DFT results

- In₅N₂As₃ (R3m): PET-OMat-S (machine-learned potential) bulk modulus 61 GPa
- AuSb₃O₆ (P2/m), at p = 5 GPa: DFT (r2SCAN) hole mass (harmonic mean over directions) 1.476 m_e
- GaBP₂ (P3m1), biaxial ε_∥ = +0.8%, (112̄0) plane: DFT (r2SCAN) volume 16.0 Å³ per atom
- magnesium nickel oxide (MgNi₂O₃) (C2/m): DFT-PBEsol (remark: doubtful: the cell isn't fully relaxed) largest spin moment on one atom 1.435 μB
- platinum nickel sulfide (PtNi₃S₆) (R3̄), R3̄ chemical order, 12% hetero-pairs: PET-OMat-S (machine-learned potential) energy relative to the R3 order 4.914 meV/atom
- ordered CsCaAs₀.₂₅P₀.₂₅Sb₀.₅ (Aem2), at p = 1.5 GPa: DFT-PBEsol mean electron mass 0.46 electron masses
- niobium hafnium oxide (Nb₂HfO₆) (C2/c): DFT-PBEsol energy of formation -2.89 eV per atom
- InCdSbSe (R3m): SevenNet-l3i5 (machine-learned potential) bulk modulus 41 GPa